DFT results

According to DFT-r2SCAN, ordered BaAgBiSe0.5S2.5 (Pm, no. 6) has a highest zone-centre vibration of the computed cell of 252.7 cm⁻¹ and an energy of mixing from BaAgBiSe3 and BaAgBiS3 in the P21/m structure of 3.074 meV/atom.
At the optB88-vdW level, Pb3Si5 (Pmm2) shows a bulk modulus of 46 GPa.